{"compound": "AgIn2Sb", "space_group": "Amm2, No. 38", "system": "same cell size and shape as In2AuSb", "method": "HSE12s", "mean Fermi velocity [10⁵ m/s]": 9.863}
{"compound": "IrLa2Ba", "space_group": "R-3m, No. 166", "system": "+0.5% isotropic strain within the (0001) plane", "method": "vdW-DF-cx", "remark": "doubtful", "mean Fermi velocity [10⁵ m/s]": 2.999}
{"compound": "Ba2RhAu", "space_group": "R3m", "method": "TM", "remark": "doubtful", "mean Fermi velocity [10⁵ m/s]": 1.787}
{"compound": "Rh3V", "space_group": "Pm-3m, No. 221", "system": "-1.6% isotropic strain within the (001) plane", "method": "r2SCAN+rVV10", "mean Fermi velocity [10⁵ m/s]": 5.160, "energy relative to the unstrained cell [meV/atom]": 10.89, "mean in-plane stress, positive in tension [GPa]": -8.380}
{"compound": "GaNi3", "space_group": "I4/mmm, No. 139", "system": "ε_[110] = -0.75%, uniaxial", "method": "AM05", "mean Fermi velocity [10⁵ m/s]": 1.841}
{"compound": "SnInAu2", "space_group": "P4/mmm, No. 123", "system": "same cell size and shape as Au2AgSn", "method": "DFT (PBEsol)", "remark": "doubtful", "mean Fermi velocity [10⁵ m/s]": 8.921}
{"compound": "FeRuTiHf", "space_group": "P4mm, No. 99", "method": "TM", "remark": "doubtful", "mean Fermi velocity [10⁵ m/s]": 3.311}
{"compound": "Li3Mg", "space_group": "Pm-3m, No. 221", "method": "DFT (r2SCAN)", "remark": "doubtful", "mean Fermi velocity [10⁵ m/s]": 8.031}